Computed values

Within B2GP-PLYP-D3(BJ)//ωB97X-D3(BJ), the gas-phase dissociative ionization e⁻ + GeMe3(Me-amd) → GeMe3⁺ + Me-amd + 2 e⁻ (Me-amd: N,N'-dimethylacetamidinato) (remark: not checked against measurements) is found to have a 0 K thermochemical threshold energy of 9.80 eV.
Within PBE0-D3(BJ)//ωB97X-D3(BJ), the electron-induced heterolytic cleavage RuOCl3 → RuCl3⁺ + O⁻ in the gas phase (remark: not checked against measurements) is found to have a 0 K thermochemical threshold energy of 12.12 eV.
the gas-phase electron-impact dissociative ionization e + BOF → BF⁺ + O + 2e was studied in CCSD(T)//ωB97X-D3(BJ) (remark: not checked against measurements), where its 0 K thermochemical threshold energy equals 18.40 eV.
the gas-phase dissociative electron attachment e⁻ + GeCl3(OEt) → GeCl2(OEt) + Cl⁻ was studied in r²SCAN-D4//ωB97X-D3(BJ) (remark: not checked against measurements), where its 0 K thermochemical threshold energy equals 0.21 eV.
Within ωB97M-V//ωB97X-D3(BJ), the gas-phase dissociative ionization e⁻ + TaOI → TaO⁺ + I + 2 e⁻ (remark: not checked against measurements; includes a large, rough spin-orbit shift; a ground state's spin is unsure) is found to have a 0 K thermochemical threshold energy of 10.81 eV.
Within ωB97M-V//ωB97X-D3(BJ), the gas-phase dissociative electron attachment e⁻ + AlMe(iBu) → Al(iBu) + CH3⁻ (remark: not checked against measurements) is found to have a 0 K thermochemical threshold energy of 1.79 eV.
Within ωB97M-V//ωB97X-D3(BJ), the gas-phase electron-impact dissociative ionization NiH + e⁻ → H⁺ + Ni + 2e⁻ (remark: not checked against measurements; the double hybrid and the other functionals disagree) is found to have a 0 K thermochemical threshold energy of 16.42 eV.
the polar dissociation of an isolated HNiPr2 molecule by electron impact to isomerized NiPr2⁺ and H⁻ (parent molecule: diisopropylamine) was studied in CCSD(T)//ωB97X-D3(BJ) (remark: not checked against measurements), where its 0 K thermochemical threshold energy equals 8.38 eV.
the gas-phase dissociative ionization e⁻ + SnMe3(dmae) → SnMe2(dmae) + CH3⁺ + 2 e⁻ (dmae: 2-dimethylaminoethoxo) was studied in ωB97M-V//ωB97X-D3(BJ) (remark: not checked against measurements), where its 0 K thermochemical threshold energy equals 12.56 eV.
the gas-phase dissociative electron attachment e⁻ + MoO2(Me-amd) → MoO(Me-amd)⁻ + O (Me-amd: N,N'-dimethylacetamidinato) was studied in r²SCAN-D4//ωB97X-D3(BJ) (remark: not checked against measurements; a ground state's spin is unsure), where its 0 K thermochemical threshold energy equals 6.81 eV.
Within ωB97M-V//ωB97X-D3(BJ), ion-pair production in the gas phase (e + Ti(NH2)4 → Ti(NH2)3⁺ + NH2⁻ + e) (remark: not checked against measurements) is found to have a 0 K thermochemical threshold energy of 9.34 eV.
the gas-phase dissociative electron attachment e⁻ + SeCl(NEtMe) → SeCl + NEtMe⁻ was studied in r²SCAN-D4//ωB97X-D3(BJ) (remark: not checked against measurements), where its 0 K thermochemical threshold energy equals 1.67 eV.
the gas-phase dissociative ionization e⁻ + In(allyl)Me → In(allyl) + CH3⁺ + 2 e⁻ was studied in PBE0-D3(BJ)//ωB97X-D3(BJ) (remark: not checked against measurements; a structure keeps a stray imaginary mode), where its 0 K thermochemical threshold energy equals 10.83 eV.
the gas-phase dissociative ionization e⁻ + Mo(NtBu)2Cl2 → Mo(NtBu)2Cl⁺ + Cl + 2 e⁻ was studied in PBE0-D3(BJ)//ωB97X-D3(BJ) (remark: not checked against measurements), where its 0 K thermochemical threshold energy equals 11.44 eV.
the gas-phase dissociative ionization e⁻ + SiMe3(OPh) → SiMe2(OPh)⁺ + CH3 + 2 e⁻ was studied in ωB97M-V//ωB97X-D3(BJ) (remark: not checked against measurements), where its 0 K thermochemical threshold energy equals 9.98 eV.
the gas-phase dissociative electron attachment e⁻ + HfCl3(acac) → HfCl2(acac) + Cl⁻ (acac: acetylacetonato) was studied in B2GP-PLYP-D3(BJ)//ωB97X-D3(BJ) (remark: not checked against measurements), where its 0 K thermochemical threshold energy equals 0.90 eV.
the gas-phase dissociative electron attachment e⁻ + BMe2(NSi2H6) → BMe2 + NSi2H6⁻ was studied in PBE0-D3(BJ)//ωB97X-D3(BJ) (remark: not checked against measurements), where its 0 K thermochemical threshold energy equals 2.73 eV.
Within r²SCAN-D4//ωB97X-D3(BJ), the gas-phase dissociative electron attachment e⁻ + In(OiPr)3 → In(OiPr)2 + OiPr⁻ (remark: not checked against measurements) is found to have a 0 K thermochemical threshold energy of 1.15 eV.
Within B2GP-PLYP-D3(BJ)//ωB97X-D3(BJ), the gas-phase dissociative ionization e⁻ + SiH(NHtBu)2 → Si(NHtBu)2⁺ + H + 2 e⁻ (remark: not checked against measurements) is found to have a 0 K thermochemical threshold energy of 8.97 eV.
Within r²SCAN-D4//ωB97X-D3(BJ), the gas-phase dissociative ionization e⁻ + HfBr(NMe2)3 → Hf(NMe2)3 + Br⁺ + 2 e⁻ (remark: not checked against measurements) is found to have a 0 K thermochemical threshold energy of 16.84 eV.
the gas-phase ion-pair formation e⁻ + TaMeCl2 → TaMeCl⁺ + Cl⁻ + e⁻ was studied in r²SCAN-D4//ωB97X-D3(BJ) (remark: not checked against measurements; a ground state's spin is unsure), where its 0 K thermochemical threshold energy equals 8.53 eV.
the gas-phase dissociative electron attachment e⁻ + TaCl4(OSiH3) → TaCl3(OSiH3) + Cl⁻ was studied in r²SCAN-D4//ωB97X-D3(BJ) (remark: not checked against measurements), where its 0 K thermochemical threshold energy equals 0.42 eV.
Within ωB97M-V//ωB97X-D3(BJ), the dissociation of an isolated SnClBr molecule into SnCl and Br⁻ upon capture of a free electron (remark: not checked against measurements) is found to have a 0 K thermochemical threshold energy of 0.04 eV.
Within ωB97M-V//ωB97X-D3(BJ), the gas-phase dissociative electron attachment e⁻ + SbOCl3 → SbCl3 + O⁻ (remark: not checked against measurements; unsure, as CCSD(T) disagrees) is found to have a 0 K thermochemical threshold energy of 0.71 eV.